First-principles data

r²SCAN gives Pb substituting for Ga in Ga2Se2Te in I41md (1 in 12) a substitutional energy of 1.4 eV.
r²SCAN predicts that Na$_{Ti}$ in AlTi$_2$N MAX phase (1 out of 16) has a substitutional energy of 3.4 eV.
r²SCAN predicts that As$_{Se}$ in CdAg$_2$SiS$_2$Se$_2$ in No. 5 (1 out of 8) has a substitutional energy of 1.5 eV.
SG4 gives Pb$_{In}$ (next to 2 Hg and 4 Te) in HgIn$_2$Te$_2$ in No. 2 (1 out of 12) (remark: doubtful: it includes the strain energy of another functional's geometry) a substitutional energy of 0.1 eV.
GGA-PBEsol predicts that Pt$_{In}$ in NaCl-type indium arsenide (1 out of 16) (remark: doubtful) has a substitutional energy of -0.8 eV.
GGA-PBEsol predicts that O$_{N}$ (site 5 of 8) in In$_3$Sc$_4$YN$_8$ in No. 6 (1 out of 16) has a substitutional energy of -2.5 eV.
GGA-PBEsol gives C substituting for N (next to 3 Mo and 3 W) in WMo2CrN4 in P-6m2 (1 in 16) a substitutional energy of 0.5 eV.
r²SCAN gives Zr$_{Ti}$ in Al$_{16}$Rh$_7$Ti$_6$ in No. 225 (1 out of 6) a substitutional energy of -0.5 eV.
GGA-PBEsol predicts that K$_{Sr}$ in Ru$_2$SrBGe$_2$ in No. 123 (1 out of 4) has a substitutional energy of 1.6 eV.
r²SCAN predicts that Au$_{Cd}$ in Cd$_4$BeTe$_5$ in No. 82 (1 out of 12) has a substitutional energy of 1.7 eV.
GGA-PBEsol gives Hf substituting for Ti in TiTaCo3Cu in R3m (1 in 4) a substitutional energy of -0.2 eV.
LDA predicts that Au substituting for Co (site 1 of 4) in Co4Si5 in P21/m (1 in 16) (remark: doubtful: it includes the strain energy of another functional's geometry) has a substitutional energy of 1.7 eV.
mBEEF gives Pb substituting for Si in CsCl-type RuSi in Pm-3m (1 in 16) (remark: doubtful: it includes the strain energy of another functional's geometry) a substitutional energy of 4.3 eV.
GGA-PBEsol gives Ge substituting for In (next to 3 Cu and 7 Ni) in Ni5Cu3In4 in P2/m (1 in 8) a substitutional energy of -0.8 eV.
GGA-PBEsol gives Ir$_{Nb}$ (6-fold site) in Nb$_3$Si$_2$ in No. 127 (1 out of 18) a substitutional energy of 1.2 eV.
PBEsol+D3(BJ) predicts that Ga substituting for In (6-fold site) in In3S4 in I41/amd (1 in 12) (remark: doubtful: it includes the strain energy of another functional's geometry) has a substitutional energy of 0.0 eV.